Formula, Symmetry, Case, Method, Remark, Result, lab value
GaVO4, I-4, -, PBEsol+U, -, calculated Eg (direct) 3.639 eV, -
ZrP₂O₆F₂, "P-3m1, no. 164", +1% (0001) biaxial strain, SevenNet-0+D3(BJ) (machine-learned potential), -, elastic strain energy 1.497 meV/atom; mean in-plane stress (negative in compression) 1.780 GPa, -
manganese aluminum, "Pm-3m, no. 221", "(110) biaxial strain, ε∥ = +1.6%, ε⊥ = 0", HSE, -, electronic density of states near the Fermi level (within about 0.2 eV) 0.316 states/eV per atom; spin polarization P close to the Fermi level -57.43 %; max. atomic spin moment ms 3.939 μB; elastic strain energy 6.129 meV/atom; mean in-plane stress (negative in compression) 3.981 GPa, "unstrained MnAl (τ, P4/mmm): ordered moment = 1.94 μB (for Mn)"
CuV, "P4/mmm, no. 123", using the VPt cell parameters, GGA-PBEsol, -, electronic density of states near the Fermi level (within about 0.2 eV) 1.371 states/eV per atom; mean magnitude of the group velocity on the Fermi surface 3.114 10⁵ m/s, -
NiMo₂, "I4/mcm, no. 140", -, BEEF-vdW, -, bulk modulus B 235 GPa, -
SnIrTiLi, "F-43m, no. 216", -, GGA-PBEsol, -, ne − no 0.000, -
FeCuS, P4/nmm, -, GGA-PBEsol, -, formation energy -0.19 eV atom⁻¹, -
Ta4Pt, R-3m, -, GGA-PBEsol, -, bulk modulus B 229 GPa, -
ordered Cd₀.₂Zn₀.₈Se₀.₄Te₀.₆, "R3m, no. 160", "+2% [1-100] uniaxial strain, lateral dimensions fixed", HSE, -, calculated energy band gap 1.06 eV, -
ordered Mg₀.₂₅Cd₀.₇₅S, "P3m1, no. 156", -1.5% uniaxial deformation along [0001], SCAN+rVV10, -, elastic strain energy 1.214 meV/atom; uniaxial stress (tension positive) -0.906 GPa, -
SnInYSrO₆, "R3, no. 146", -, GGA-PBEsol, -, minimum optical phonon frequency ω_min at the Γ point (imaginary modes negative) 108.2 cm⁻¹; direction-averaged optical dielectric constant 4.341; zero-frequency electronic refractive index (directional average) 2.084; ne − no -0.066, -
La2Cu2GeZn, P-6m2, -, PET-OMat-S (machine-learned potential), doubtful: the cell is unstable against strain in DFT, "stiffness matrix element C44 10.68 GPa; νH 0.373; speed of sound (longitudinal, polycrystalline) 3.642 km/s; vt (polycrystal) 1.638 km/s; Debye temperature derived from elastic moduli 195.6 K", -
AuAsTe₄, "C2/m, no. 12", -, PET-OMat-S (machine-learned potential), -, "VRH shear modulus G 20.66 GPa; modulus of elasticity (Hill average) 47.74 GPa; νH 0.155; speed of sound (longitudinal, polycrystalline) 2.551 km/s; vt (polycrystal) 1.630 km/s; Debye temperature derived from elastic moduli 175.9 K", -
BaMg2AgSi, I4mm, -, LDA (VWN), -, electronic density of states near the Fermi level (within about 0.2 eV) 0.445 states/eV per atom, -
Gd3ScO, Pm-3m, -2.4% biaxial strain in the (001) plane, GGA-PBEsol, not the ground state, density ρ 8.071 g cm⁻³; average distance from each atom to its closest neighbor 2.573 Å; distance from gadolinium to the closest atom in its first coordination shell 2.356 Å; maximum first-shell bond length around gadolinium 2.469 Å; out-of-plane strain ε⊥ for the (001) orientation 2.312 %, -
ZrSiC₂, "P6₃mc, no. 186", "(0001) biaxial strain, ε∥ = -2.25%, ε⊥ = 0", M11, -, calculated energy band gap 5.78 eV, -
Sr2CaZr3N6, C2/m, -, HSE03, -, calculated energy band gap 1.08 eV, -
Ca₃Sr₃GeO₈, "C2/m, no. 12", -3% (001) biaxial strain, r²SCAN, -, static relative permittivity 18.6, -
SnSi₂Ge₃, "I-4m2, no. 119", -1% uniaxial deformation along [001], GFN1-xTB (tight binding), -, elastic strain energy 0.452 meV/atom; uniaxial stress (tension positive) -0.584 GPa, -
Al₃Ir₂Mg, "P4/mmm, no. 123", -, r²SCAN, -, ρ × λ parallel to the c axis 11.28 10⁻¹⁶ Ω m², -
Hg₂PdRb₂Cl₈, "C2/m, no. 12", under +2.25% shear between [010] and [001], DFT-LDA, -, calculated energy band gap 1.64 eV, -
ordered In₀.₂₅Al₀.₇₅Sb, "I-42m, no. 121", -, GGA-PBEsol, -, minimum optical phonon frequency ω_min at the Γ point (imaginary modes negative) 52.33 cm⁻¹; average lattice thermal conductivity at 300 K 16.30 W/(m·K); phonon thermal conductivity perpendicular to the c-axis at 300 K 16.88 W/(m·K); lattice thermal conductivity in the c direction at 300 K 15.14 W/(m·K); average lattice thermal conductivity of the isotopically pure crystal at 300 K 16.43 W/(m·K), -
Bi₂YLu, "C2/m, no. 12", -, r²SCAN, -, V/N 30.7 A^3/atom, -
ordered In₀.₅Al₀.₅Sb, "P-4m2, no. 115", +1.6% (001) biaxial strain, DFT-LDA, without LO-TO splitting, highest Γ-point phonon frequency 313 cm⁻¹, -
Hf2GaSb3, P-4m2, at 3 GPa, GGA-PBEsol, -, V/N 20.9 A^3/atom, -
LuHfB₄, "Pmmm, no. 47", -, DFT-LDA, -, V/N 10.0 A^3/atom, -
AlGaInN₃, "Cm, no. 8", -, PET-OMAD-S (machine-learned potential), without LO-TO splitting, highest Γ-point phonon frequency 684 cm⁻¹, -
InNiRhHg, "F-43m, no. 216", -, HSE, -, formation energy -0.18 eV atom⁻¹, -
ZnCd₂Mg₃Se₆, "P-4m2, no. 115", -, rev-vdW-DF2, doubtful: it includes the strain energy of another functional's geometry, formation energy -0.93 eV atom⁻¹, -
Ge₃Si₁₁, "R3m, no. 160", -, PET-OMAD-S (machine-learned potential), -, bulk modulus B 83 GPa, -
AgPtCd₂, "P4/mmm, no. 123", -, HSE, -, formation energy -0.28 eV atom⁻¹, -
orthorhombic potassium niobate, -, -, optB88-vdW, -, calculated Eg (direct) 2.841 eV, -